Calculated properties

Formula  Symmetry  Case  Theory  Remark  Result
Hg₃Mg₆SeS₅Te₃  P31m  -  HSE06  -  density 4.649 g/cm³; mean distance to the nearest neighbour 2.556 Å; lattice constant a 7.359 Å; lattice constant c 10.43 Å; mean distance from Se to its 4 nearest neighbours 2.625 Å; mean distance from S to its 4 nearest neighbours 2.519 Å
Y4Ag  I4/m  -  rev-vdW-DF2  -  density of states within about 0.4 eV of the Fermi level 1.337 states/eV per atom
OsSi₂ (osmium disilicide)  Cmce  (110) face, film 9.5 angstroms in thickness  HSE06  doubtful: it includes the strain energy of another functional's geometry  surface energy 1.8 J/m²
SiSn  I2₁3  (001) face, slab thickness 3.6 Å, H-passivated  HSE06  -  ionization potential 5.1 eV
PtPd₃Ni₄  I4/mmm  -  optB86b-vdW  -  density of states within about 0.4 eV of the Fermi level 1.556 states/eV per atom; spin polarisation near the Fermi level -48.11 %; largest spin moment on one atom 0.736 μB
Ti₂AlC MAX phase  P6₃/mmc  platinum replacing aluminum, 1 of 8 replaced  r2SCAN-L  doubtful: it includes the strain energy of another functional's geometry  substitution energy -0.2 eV
kotulskite (palladium monotelluride)  -  vanadium replacing palladium, 1 of 16 replaced  r2SCAN  -  lattice constant a 4.182 Å; lattice constant c 5.756 Å; mean distance from the doped site to its 8 nearest neighbours 2.833 Å; change in volume per atom 0.354 %
FeCoNi₃  Cm  -  r2SCAN  -  energy of formation -0.1 eV per atom